{"formula": "bare Cu(100) slab", "case": "surface Cu atom (bonded to H and 8 Cu; level with the adsorbate-free surface's top heavy atom; one of 3 alike) beside the adsorbed product of the step N2H4 → NHNH2* + H* (N2H4 dissociates at a bond to H), θ = 0.99 nm⁻²", "xc": "r2SCAN ΔSCF on r2SCAN+rVV10 geometries", "remark": "the product may have lower forms", "Cu 2p3/2 core-level binding energy relative to E_F (calibrated against one experimental peak) [eV]": 932.71, "Cu 2p3/2 binding energy shift relative to the substrate peak [eV]": -0.09, "Cu 2p3/2 CLS in the initial-state approximation, relative to the substrate peak [eV]": -0.39, "core-hole screening contribution to the Cu 2p3/2 BE shift relative to the substrate signal [eV]": 0.30}